DFT results

HfIn2I4Br2 (space group C2/m, No. 12) by r²SCAN+rVV10 shifted to the HSE06 gap -> refractive index at long wavelengths 2.37, electronic permittivity 5.63, refractive index at 589 nm 2.57, birefringence at long wavelengths 0.090, birefringence at 589 nm 0.150, Abbe number 8.1
ErCe2K3S6 (space group C2/m, No. 12) by r²SCAN+rVV10 -> distance to the next valence band of its spin 0.00 eV, distance to the valence top of the other spin 2.05 eV
Co6W6C (space group Fd-3m, No. 227) by r2SCAN meta-GGA -> net moment 0.7 μB/atom
KTeF5 (space group Pbcm, No. 57) by r2SCAN meta-GGA -> mean Bader charge (K) 0.92 e, mean Bader charge (Te) 2.76 e, mean Bader charge (F) -0.74 e
Al4Au3La2Ge (space group P-4m2, No. 115) by r2SCAN meta-GGA -> states at Fermi level with spin-orbit coupling 0.36 per eV per atom
PdCu2Se3 (space group C2/m, No. 12) by r2SCAN meta-GGA -> reflectance (450 nm) 40 %, reflectance (550 nm) 45 %, reflectance (633 nm) 57 %, reflectance (650 nm) 57 %
La2W2N5 (space group P4/mmm) by r2SCAN meta-GGA -> energy of formation -1.2 eV/atom
Li2CuSn (space group F-43m) by r2SCAN meta-GGA -> interband ε2 (0.5 eV) 40, interband ε2 (0.75 eV) 8.7, interband ε2 (1 eV) 3.2, interband ε2 (1.25 eV) 1.7, interband ε2 (1.5 eV) 1.0, interband ε2 (2 eV) 0.54
La2Ni2Ga3 (space group C2/m) by r2SCAN meta-GGA -> electrons per atom (filled shells, Ga 4s) 1.1, band centre from the Fermi level (filled shells, Ga 4s) -6.66 eV, electrons per atom (filled shells, Ga 4p) 2.2, band centre from the Fermi level (filled shells, Ga 4p) -2.91 eV
YLa2Te4 (space group Imma, No. 74) by r²SCAN+rVV10 -> interband ε2 (0.5 eV) 0.72, interband ε2 (0.75 eV) 0.33, interband ε2 (1 eV) 0.37, interband ε2 (1.25 eV) 0.81, interband ε2 (1.5 eV) 1.1, interband ε2 (2 eV) 2.5
Cu10HfCa (space group Pmmm, No. 47) by r2SCAN meta-GGA -> mean Bader basin volume (Ca) 13.1 Å³, mean Bader basin volume (Hf) 15.1 Å³, mean Bader basin volume (Cu) 14.1 Å³
Al4AuYSi2 (space group R-3m, No. 166) by r2SCAN meta-GGA -> states at the Fermi level 0.20 per eV per atom
Y6GeAs2Te3 (space group C2/m, No. 12) by r²SCAN+rVV10 -> mean interband ε2 from 800 to 2500 nm 1.9
Sr4Sb6O19 (space group I23) by r2SCAN meta-GGA -> field gradient Vzz (Sr) -2.83 ×10²¹ V/m², field gradient's asymmetry (Sr) 0.00, quadrupole coupling size (Sr) 20.9 MHz, highest NQR line (Sr) 3.48 MHz, field gradient Vzz (Sb) 2.17 ×10²¹ V/m², field gradient's asymmetry (Sb) 0.13
MoInBa2O6 (space group R-3m, No. 166) by r²SCAN+U -> mean electron mass 7.90 m_e
CoSr2RaO5 (space group I4/mcm, No. 140) by r²SCAN+U -> mean Bader basin volume (Ra) 25.5 Å³, mean Bader basin volume (Sr) 16.4 Å³, mean Bader basin volume (Co) 8.9 Å³, mean Bader basin volume (O) 15.0 Å³
C14H19N7 (space group P-1, No. 2) by HSE06 hybrid DFT -> theoretical band gap 5.5 eV
PaYPb2S6 (space group R3, No. 146) by r²SCAN+rVV10 -> hole mass (in the ab plane) 3.0 m_e, hole mass (along c) 2.6 m_e
La3RhPd2 (space group Cmmm) by r2SCAN meta-GGA -> colour CIELAB (L*) 79, colour CIELAB (a*) -4, colour CIELAB (b*) 4, colour CIELAB (C*) 6
Sn2Rh3La (space group Imma, No. 74) by r2SCAN meta-GGA -> reflectance (450 nm) 42 %, reflectance (550 nm) 48 %, reflectance (633 nm) 58 %, reflectance (650 nm) 59 %
TaK3Se2S2 (space group Fmm2, No. 42) by r²SCAN+rVV10 -> distance to the next valence band 0.04 eV
SnCuPtPd (space group F-43m, No. 216), 119Sn Mössbauer spectroscopy by r2SCAN meta-GGA -> isomer shift against CaSnO3 or SnO2 (Sn) 1.25 mm/s, quadrupole splitting (Sn) 0.00 mm/s
Sr2Sb2O2Te3 (space group C2/m, No. 12) by r²SCAN+rVV10 -> energy of formation -1.5 eV/atom
Au5Ba2Ge2 (space group P4/mmm, No. 123) by r2SCAN meta-GGA -> resistivity times mean free path along worst axis 47.7 ×10⁻¹⁶ Ω m²